## ordered Cd0.25Mg0.75O in Cm, +1.8% shear deformation between [010] and [001]
WC results
ΔE vs. the undeformed cell: 0.423 meV/atom
shear stress τ: 0.593 GPa

## ordered AlSb0.75P0.25 in P-43m, uniaxially strained by +2% along [111]
MACE-MPA-0 (machine-learned potential) results
ΔE vs. the undeformed cell: 3.048 meV/atom
axial stress under uniaxial loading (tensile positive): 1.786 GPa

## bismuth manganese iron oxide (Bi3Mn2FeO9) in C2/m
PBE+U results
largest atomic spin magnetic moment: 4.290 μ_B

## ordered AlP0.875As0.125 in Cm, with the lattice vectors of Ga8P7As
GGA-PBEsol results
harmonic average of the effective mass of holes over crystal directions: 0.236 mₑ